Simulation summary

Formula, Space group, Case, Method, Remark, Result
SrCaPBr, "P4/mmm, no. 123", "(110) surface, thickness t = 12.3 Å", HSE, -, E_vac − E_CBM 2.48 eV
HfZrO4, "I4_1/a, no. 88", "(110) surface, thickness t = 3.6 Å", GGA-PBE, -, ionisation energy 6.20 eV
GaAlO3, "R-3, no. 148", -, r²SCAN, doubtful: it includes the strain energy of another functional's geometry, ΔEf -2.73 eV/atom
LuNi2B2C, I4/mmm, "(100) surface, 6.8 Å film", r²SCAN, -, density of states within about 0.2 eV of the Fermi energy 0.440 states/eV per atom
GeBi2Te4, -, "neutral V_Ge center in a sheet, biaxial strain ε∥ = +1%, cell size 28 atoms, pure-element references", r²SCAN, doubtful: it includes the strain energy of another functional's geometry, E_f 1.20 eV
IrPtGeSi, "Pmc2_1, no. 26", "(010) surface, thickness t = 18.2 Å", r²SCAN+SOC, doubtful: it includes the strain energy of another functional's geometry, specific surface energy 2.05 J/m^2
Mg2CdZnS4, "P3m1, no. 156", -, SevenNet-0+D3(BJ) (machine-learned potential), without LO-TO splitting, maximum zone-center phonon frequency (no LO-TO splitting) 360 cm⁻¹
Na6ZnS4, "P6_3mc, no. 186", -, r²SCAN, -, ΔEf -1.26 eV/atom